First-principles data

| Formula | Space group | Theory | Result |
|---|---|---|---|
| chalcopyrite ZnGeP₂ | - | the study of doping limits (r²SCAN, against HSE06's band edges) | p-type doping limit above the valence-band top -0.15 eV; n-type doping limit below the conduction-band bottom 0.23 eV; lower doping limit -0.15 eV |
| tetragonal BaO₂ | - | the study of doping limits (r²SCAN, against HSE06's band edges) | p-type doping limit above the valence-band top 0.42 eV |
| tetragonal AlCuCa₂O₄ | P4/mmm | the study of doping limits (r²SCAN, against HSE06's band edges) | p-type doping limit above the valence-band top 0.65 eV |
| orthorhombic ordered In₀.₅Ga₀.₅Sb | Pmc2₁ | the study of doping limits (r²SCAN+rVV10, against HSE06's band edges) | p-type doping limit above the valence-band top -0.93 eV; n-type doping limit below the conduction-band bottom -0.44 eV |